Calculated properties

[RPBE ΔSCF on r2SCAN+rVV10 geometries] clean Ru(0001), C atom (bonded to H and 2 C, and to Ru of the surface; C-C 1.44 Å, C-surface Ru 2.17 Å; one of 2 alike) of intact adsorbed PhSH, adsorbate coverage of 0.99 per nm² (remark: not checked against measurements; at best metastable, as a reacted form is lower): core-level C 1s binding-energy shift (relative to C bonded to H and 2 C in gaseous PhSH, C-C 1.39 Å, the higher in binding energy of 2 such, after adding the adsorbate-free surface's work function) = -1.10 eV